Simulation summary

PBEsol predicts that the (10-10) surface of Ti2Si [P-62m] (17.7 Å film) has a DOS within ~0.2 eV of E_F of 0.843 states/eV per atom. SCAN predicts that Ag2GeS3 [Cmc2_1, orthorhombic] has an optical transition energy (median) of 5.054 eV. r²SCAN predicts that BaAg6In6 [C2/m, monoclinic] has a DOS within ~0.4 eV of E_F of 0.301 states/eV per atom. rVV10 predicts that a Cl_Se center (next to 1 Mo and 2 V) in MoVSe4 [Pmma, orthorhombic] (1/16 substitution) has a ΔE_sub of -1.0 eV. SCAN gives a Li_Si center (site 4 of 8) in 24R-silicon carbide (with 12.5% lithium) a total spin moment m_s of the cell of 0.993 Bohr magnetons and a maximum local spin moment of 0.292 Bohr magnetons. PBEsol predicts that K2AgCoH6 [P-3m1, trigonal] has an effective mass of electrons of 0.77 m_e. r2SCAN+rVV10 predicts that Sn6PbGeSi4 [C222, orthorhombic] has a formation energy from the elements of 0.2 eV/atom. vdW-DF3-opt2 predicts that a V_Sr (q = 0) center in SrAuAl4Ge2 [R-3m, rhombohedral] (32-atom cell, chemical potentials of the pure elements) (remark: doubtful: it includes the strain energy of another functional's geometry) has a defect formation enthalpy ΔH_f of 3.3 eV. PBEsol predicts that TiAlPt10P2 [I4/mmm] has a DOS within ~0.4 eV of E_F of 0.435 states/eV per atom and a mixing enthalpy with respect to P4/mmm TiPt5P and P4/mmm AlPt5P of 0.392 meV/atom. N12 gives a sheet of vanadium(V) oxide [P2_1/c, monoclinic] (number of layers: 2) an effective mass of electrons of 1.06 m_e. r²SCAN gives a (110)-oriented Ta2Mo3 surface [P4/mmm, tetragonal] (4.5-Å-thick slab) a surface energy per unit area of 3.0 J/m². PBEsol gives SrAc2S2H4 [I4/mmm] a Debye temperature Θ_D from the average sound velocity of 320.0 K. r²SCAN gives a v_W (q = 0) center (next to 5 V and 9 W) in V3W5 [P4/mmm, tetragonal] (32-atom supercell) a mean outward NN displacement Δr around the defect of -0.024 angstrom and a largest displacement of a host atom of 0.051 angstrom. r²SCAN predicts that a neutral Zn vacancy (site 2 of 5) in La2Zn7Ga [P-4m2] (30-atom cell, from the pure elements) has a defect formation enthalpy ΔH_f of 1.2 eV. rev-vdW-DF2 predicts that TiSn2TaS8 [P2/m, monoclinic] has a DOS within ~0.4 eV of E_F of 0.258 states/eV per atom. rVV10 gives a Sb_Te center (site 1 of 3) in In4SSe2Te3 [Cm, monoclinic] (1/9 substitution) an a-axis lattice constant of 7.249 angstrom, a b of 4.077 angstrom, a c of 19.99 angstrom, an average distance from the dopant site to its 6 nearest neighbors of 3.142 angstrom and a volume change per atom of -2.142 %.